When Ca2SF2 (space group No. 164) is calculated with vdW-DF2, the calculated bandgap energy is 3.3 eV.
When ordered Mg0.5Hg0.25Zn0.25Se (space group No. 156) (lattice fixed to that of Mg2HgZnS4) is calculated with HSE06 hybrid DFT, the calculated bandgap energy is 1.9 eV.
When Mg2CaTe3 (space group No. 12) is calculated with HSE06 hybrid DFT, the calculated bandgap energy is 1.8 eV.
When Ba2AuIn3 (space group Cm) (+3% biaxial strain in the (001) plane, other dimensions held) is calculated with HSE06 hybrid DFT, the calculated bandgap energy is 0.0 eV.
When SnAg2MgS4 (space group No. 82) is calculated with vdW-DF3-opt2, the calculated bandgap energy is 0.7 eV.
We ran r2SCAN+rVV10 on Y3GaN (space group Pm-3m) and found that its calculated bandgap energy is 0.0 eV.
When RuLuKH6 (space group No. 216) is calculated with vdW-DF2, the calculated bandgap energy is 2.4 eV.
We ran DFT (PBEsol) on NiCuO2 (space group No. 12) (remark: doubtful: it relaxed to a cell whose proportions differ from the given one's by over 8%) and found that its calculated bandgap energy is 0.0 eV. As measured, NiCuO2 (phase not stated) has a band gap of 2.4 eV (sol-gel film, grain size 115 nm).
When Sc3VN4 (space group Cmmm) is calculated with r2SCAN meta-GGA, the calculated bandgap energy is 0.0 eV.
When BeZnSeTe (space group Pmm2) (+1.5% uniaxial strain along [001]) is calculated with DD-r2SCANH, the calculated bandgap energy is 2.6 eV.
When Ni2PdMn (space group No. 12) is calculated with HSE03 (remark: doubtful: it relaxed to a cell whose proportions differ from the given one's by over 8%), the calculated bandgap energy is 0.0 eV.
When PbSi4C (space group No. 44) (uniaxial ε_[010] = -3.6%, ε⊥ = 0) is calculated with r2SCAN meta-GGA, the calculated bandgap energy is 0.0 eV.
We ran HISS+SOC on Ba2ZnCd3Al2Si2 (space group C2) and found that its calculated bandgap energy is 0.0 eV.
We ran DD-r2SCANH on zinc(II) oxide (space group No. 108) (biaxial ε∥ = -4.5%, (110) plane) and found that its calculated bandgap energy is 3.3 eV. Experimentally, unstrained ZnO (phase not stated) has a band gap of 3.37 eV (bulk literature value).
When ordered GaSe0.5S0.5 (space group No. 160) is calculated with DD-RSH-CAM+SOC, the calculated bandgap energy is 2.3 eV.
When Cs2NaInH6 (space group Fm-3m) (at 4.5 GPa) is calculated with TPSSh, the calculated bandgap energy is 2.5 eV.
We ran r2SCAN meta-GGA on MnBaCs2Br6 (space group No. 164) (lattice fixed to that of Cs2SrMnBr6) and found that its calculated bandgap energy is 2.9 eV.
We ran HSE06 hybrid DFT on CdH4O2Br2 (space group C2/m) (on the lattice of MgH4O2Br2) and found that its calculated bandgap energy is 4.7 eV.
When PdZr (space group No. 63) is calculated with AM05, the calculated bandgap energy is 0.0 eV.
We ran HISS on NiSi2 (space group Fm-3m) (+6.75% shear strain between [110] and [001]) and found that its calculated bandgap energy is 0.0 eV.
We ran HSE06 hybrid DFT on PbCO2Cl (space group No. 12) (biaxial ε∥ = -2%, (010) plane) and found that its calculated bandgap energy is 4.3 eV.
When PdTi3 (space group No. 63) is calculated with HSE06 hybrid DFT, the calculated bandgap energy is 0.0 eV.
When RhGdH6 (space group No. 166) is calculated with revM06, the calculated bandgap energy is 3.5 eV.
We ran AM05 on PtTiZr2Si4 (space group No. 6) and found that its calculated bandgap energy is 0.0 eV.
We ran HSE06 hybrid DFT on FeGa2Al6 (space group P-62m) and found that its calculated bandgap energy is 0.0 eV.
When TaNiGe (space group Pnma) is calculated with r2SCAN meta-GGA, the calculated bandgap energy is 0.0 eV.
When AgGeSeF (space group No. 129) is calculated with DFT (PBEsol), the calculated bandgap energy is 0.8 eV.
We ran HSE06 hybrid DFT on α-zinc pyrovanadate (space group No. 15) (-0.5% axial strain in the [001] direction) and found that its calculated bandgap energy is 4.3 eV.
When Ga6P2As3Sb (space group No. 115) (biaxial ε∥ = +1%, (001) plane) is calculated with B3PW91, the calculated bandgap energy is 1.5 eV.
When Cd3ZnMg2O6 (space group No. 1) is calculated with HSE06 hybrid DFT, the calculated bandgap energy is 2.2 eV.
We ran HSE06+D3 on Al2Te5 (space group No. 36) and found that its calculated bandgap energy is 1.6 eV.
We ran HLE17 on ordered Ge0.5Si0.5C (space group No. 115) (pressure: 5 GPa) and found that its calculated bandgap energy is 2.3 eV.